| Crystal | Method | Remark | Result |
|---|---|---|---|
| non-crystalline Si₀.₄₁N₀.₂₁H₀.₃₈ (2.170 g/cc) | r2SCAN+rVV10 | a learned potential made the glass | harmonic heat capacity (500 K) 1.18 J/(g K); harmonic heat capacity (600 K) 1.27 J/(g K) |
| a-Fe₇₁B₂₂Zr₇ | r2SCAN | a learned potential made the glass | harmonic heat capacity (100 K) 0.223 J/(g K); harmonic heat capacity (150 K) 0.319 J/(g K); harmonic heat capacity (200 K) 0.378 J/(g K); harmonic heat capacity (250 K) 0.416 J/(g K); harmonic heat capacity (300 K) 0.441 J/(g K); harmonic heat capacity (400 K) 0.469 J/(g K) |
| amorphous Hf53Zr47 oxide | r2SCAN+rVV10 | a learned potential made the glass | harmonic heat capacity (500 K) 0.395 J/(g K); harmonic heat capacity (600 K) 0.408 J/(g K) |
| non-crystalline In₂O₃-SiO₂-ZnO (molar ratio 33.3:40:26.7) | r2SCAN+rVV10 | a learned potential made the glass | harmonic heat capacity (500 K) 0.532 J/(g K); harmonic heat capacity (600 K) 0.553 J/(g K) |
| a-Fe₇₃B₂₂Mo₅ | r2SCAN | a learned potential made the glass | harmonic heat capacity (500 K) 0.488 J/(g K); harmonic heat capacity (600 K) 0.497 J/(g K) |
| non-crystalline Si₀.₄Y₀.₃₂Al₀.₂₈O₁.₃₉N₀.₂₁ | r2SCAN+rVV10 | a learned potential made the glass | harmonic heat capacity (100 K) 0.217 J/(g K); harmonic heat capacity (150 K) 0.342 J/(g K); harmonic heat capacity (200 K) 0.444 J/(g K); harmonic heat capacity (250 K) 0.527 J/(g K); harmonic heat capacity (300 K) 0.592 J/(g K); harmonic heat capacity (400 K) 0.685 J/(g K) |
| non-crystalline (SiO₂)₀.₇₀₅(CaO)₀.₁₀₄(Na₂O)₀.₁₃₂(MgO)₀.₀₅₉ | r2SCAN+rVV10 | a learned potential made the glass | harmonic heat capacity (100 K) 0.322 J/(g K); harmonic heat capacity (150 K) 0.481 J/(g K); harmonic heat capacity (200 K) 0.605 J/(g K); harmonic heat capacity (250 K) 0.705 J/(g K); harmonic heat capacity (300 K) 0.786 J/(g K); harmonic heat capacity (400 K) 0.906 J/(g K) |
| non-crystalline Se₅₇Sb₄₃ | r2SCAN+rVV10 | a learned potential made the glass | harmonic heat capacity (500 K) 0.253 J/(g K); harmonic heat capacity (600 K) 0.254 J/(g K) |